Computed values

hydrogen-covered silicon (001)-2×1 surface with its in-plane lattice parameter changed by −1.5%, reaction SiCl2(g) + H* → SiHCl2* (insertion in a surface bond) at a surface Si atom, 2.29 nm² slab cell
functional: transition-state theory on ωB97M-V//r2SCAN+rVV10
remark: not checked against measurements
common logarithm of the rate constant in s⁻¹ for the adsorbed reactant to cross the barrier at 800 °C: 8.9
common logarithm of the rate constant in s⁻¹ for the adsorbed reactant to cross the barrier at 1000 °C: 9.4

amorphous SiO2 with 4.1 OH per nm², reaction O-H* + SiH4 → O-SiH3* + H2 (first ligand exchange), 1.45 nm² cell
functional: transition-state theory on ωB97M-V//r2SCAN+rVV10
remark: r2SCAN+rVV10 missed its lab check on barriers; one patch of a glass that a learned potential made
common logarithm of the rate constant in s⁻¹ for the adsorbed reactant to cross the barrier at 300 °C: -3.7
common logarithm of the rate constant in s⁻¹ for the adsorbed reactant to cross the barrier at 400 °C: -1.5